Calculated properties

| Compound | Symmetry | Functional | r2SCAN Rashba fraction of the CBM spin texture [%] | Proportion of conduction band edge spin polarization along one axis, r2SCAN meta-GGA [%] | Overall single-axis fraction of the CBM spin texture (r2SCAN) [%] | Valley splitting Δv of the valence band edge at the r²SCAN level [meV] |
|---|---|---|---|---|---|---|
| K₂Bi₂Ta₂WO₁₂ | Pc | r2SCAN with spin-orbit coupling | 50 | 100 | 100 | 0.000 |